Computed values

r²SCAN on r²SCAN+rVV10 geometries run on pristine ruthenium (0001) substrate, Ru atom (in C9H9O3Ru; bonded to 7 C) of the adsorbed product of the step Ru(dmbd)(CO)3 → C9H9O3Ru* + H* (Ru(dmbd)(CO)3 dissociates at a C-H bond of one of the diene's methyls; dmbd = 2,3-dimethylbutadiene), surface coverage 0.99 nm⁻² (remark: the product may have lower forms) finished: ground-state QTAIM charge of Ru = 0.77 e
r²SCAN on r²SCAN+rVV10 geometries run on pristine RuAl (110) facet, surface Ru atom (bonded to 6 Al and 4 Ru, and to C and O of the adsorbate; 0.1 Å above the adsorbate-free surface's top heavy atom; one of 2 alike) beside intact adsorbed Co(CO)3(NO), surface coverage 1.00 nm⁻² (remark: at best metastable, as a reacted form is lower) finished: ground-state QTAIM charge of Ru = -1.47 e, net Bader charge of the core-ionized ruthenium atom, core-hole charge included = -1.34 e, highest minus lowest initial-state Ru 3d5/2 core-level shift (CLS) among like atoms = 0.08 eV